First-principles data

Compound & Case & Functional & Remark & C_Q(¹⁷O) [MHz] & Asymmetry ηQ of the quadrupole coupling tensor \\
\hline
amorphous indium zinc oxide with an atomic In:Zn ratio of 1:3 & O atom (bonded to 2 In and 2 Zn at 1.94 to 2.21 Å), melt-quench model no. 4, without defects & r2SCAN meta-GGA & such values missed their lab check; a learned potential made the glass & -0.97 & 0.89 \\